DFT results

r2SCAN on HSE06 geometries gives Sb$_{N}$ in aluminium nitride (charge +3, spin 3/2, about C3v symmetry, nucleus: Al with 4 N at 1.84 to 1.96 Å and 1 Al at 2.55 Å, 4.62 Å from the atom with the most spin, mean of 3 alike) (remark: the ground state is unsure; the isotropic part lacks core polarization) an isotropic component of the aluminum-27 hyperfine interaction of 4.29 MHz and a b(²⁷Al) = (A$_{∥}$ − A$_{iso}$)/2 of 1.02 MHz.